Calculated properties

According to HSE06+D3, O in P4$_{2}$/mnm (at 3 GPa) (remark: without LO-TO splitting) has a highest zone-center phonon frequency of 1750 cm⁻¹.
At the MACE-MPA-0 (machine-learned potential) level, VNbWP$_{3}$ in R3 shows a highest zone-centre vibration of the computed cell of 381.2 cm⁻¹.
According to r2SCAN, Ta2NbRu6Pt3 in C2/m (at 8 GPa) has a longest distance from Nb to its first shell of neighbours of 2.752 Å and a change in volume of -2.494 %.
At the PBEsol level, Sn$_{9}$Si in R3m shows a lowest optical phonon at the zone centre (negative if imaginary) of 26.01 cm⁻¹.
At the r2SCAN level, Mg$_{2}$AgInSe$_{4}$ in I$\bar{4}$2m (at 3 GPa) shows a lattice constant a of 5.984 Å, a lattice constant c of 11.50 Å, a density of 4.735 g/cm³, a mean distance to the nearest neighbour of 2.543 Å, a shortest distance from In to its first shell of neighbours of 2.564 Å and a longest distance from In to its first shell of neighbours of 2.564 Å.
At the r2SCAN level, Ti$_{3}$SiC in Pm$\bar{3}$m (on the lattice of Ti3GaC) shows a density of states within about 0.2 eV of the Fermi level of 0.978 states/eV per atom, a Drude plasma energy (mean over directions) of 2.685 eV and a resistivity times mean free path, ρλ (mean over directions) of 15.27 10⁻¹⁶ Ω m².
At the r2SCAN level, TaB in Cmcm (+4.5% shear strain between [100] and [010]) (remark: without LO-TO splitting) shows a highest zone-center phonon frequency of 609 cm⁻¹.
At the PET-MAD-S 1.6 (machine-learned potential) level, BaCaAg$_{2}$Te$_{2}$F$_{2}$ in P4mm shows a volume of 23.0 Å³ per atom.
According to rev-vdW-DF2, SrPb$_{4}$ in I4/mmm has a density of states within about 0.2 eV of the Fermi level of 0.399 states/eV per atom.
At the LDA level, GaAl$_{2}$B$_{2}$Sb$_{5}$ in R3m (remark: doubtful: it includes the strain energy of another functional's geometry) shows a formation energy of 0.23 eV per atom.
At the PET-OMat-S (machine-learned potential) level, Nb4TaTi3Si4 in C2/m shows a bulk modulus of 166 GPa.
According to SevenNet-0 (machine-learned potential), CaMg$_{3}$Zn in I4mm has a formation energy of -0.08 eV per atom.